Calculated properties

PBEsol predicts that substitutional Lu on the Ca site (12-fold site) in trigonal Ca3Au2Zn2Sb4 [P-3m1] (1-in-9 replacement) has an energy of substitution of 0.83 eV.

r2SCAN+D3(BJ)-ATM predicts that substitutional Si on the Al site (site 2 of 4) in tetragonal ordered Ga0.125Al0.875P [P-42m] (1-in-14 replacement) has an energy of substitution of 1.97 eV.

rVV10 gives substitutional Pd on the Ga site in GaP (1-in-27 replacement) (remark: doubtful: it includes the strain energy of another functional's geometry) an energy of substitution of 1.46 eV.

r2SCAN gives substitutional Ca on the Rb site in cubic Rb2KCoH6 [Fm-3m] (1-in-8 replacement) an energy of substitution of 0.62 eV.

r2SCAN gives Se substituting for Cl in LiH2OCl [Pmma] (1 in 8) an energy of substitution of 3.25 eV.

r2SCAN predicts that substitutional Y on the Sc site (12-fold site) in trigonal Sc6Sn2Si [P31m] (1-in-18 replacement) has an energy of substitution of 0.41 eV.

PBEsol predicts that substitutional Ir on the Nb site (6-fold site) in hexagonal perovskite Ba5Nb4O15 (1-in-4 replacement) has an energy of substitution of 7.74 eV.

rVV10 predicts that Si substituting for Ge in PdGeSe3 [C2/m] (1 in 6) has an energy of substitution of -0.41 eV.

PET-OMat-S (machine-learned potential) gives substitutional Si on the Mg site in tetragonal MgGeP2 [I-42d] (1-in-8 replacement) an energy of substitution of 1.95 eV.

HSE06 predicts that Ca substituting for La (site 1 of 3) in La5Ru2Ga [Fmmm] (1 in 20) has an energy of substitution of 0.39 eV.

HSE06 gives substitutional Sc on the Sr site in infinite-layer SrCuO2 [P4/mmm] (1-in-8 replacement) an energy of substitution of -1.98 eV.

PBEsol predicts that substitutional Pd on the Cu site in tetragonal NbMo4Pt2Cu [P-4m2] (1-in-4 replacement) has an energy of substitution of -0.44 eV.

AM05 gives substitutional Bi on the Te site in monoclinic Ag2SnSe2Te [Cm] (1-in-6 replacement) (remark: doubtful: it includes the strain energy of another functional's geometry) an energy of substitution of 0.73 eV.

SevenNet-l3i5 (machine-learned potential) predicts that Bi substituting for Sn in Hf3C2Sn [P63/mmc] (1 in 6) has an energy of substitution of 0.53 eV.

HSE06+D3(BJ) gives Lu substituting for Te (site 3 of 3) in alpha-As2Te3 [C2/m] (1 in 18) (remark: doubtful: it includes the strain energy of another functional's geometry) an energy of substitution of -1.81 eV.

PBEsol predicts that substitutional W on the Ti site in tetragonal Ti2VAu [P4_2/mmc] (1-in-16 replacement) has an energy of substitution of 0.84 eV.